HSE06 gives Ge on Si's site near the interface of SiO2 on Si0.75Ge0.25(001) strained to Si (d = 1.2 Å from interface 1 into a-SiO2, local coordination 4 × O) (remark: one site in one model; shallow levels aren't counted) a stable charge from the valence band maximum to the conduction band minimum of Si0.75Ge0.25 of 0.00 e.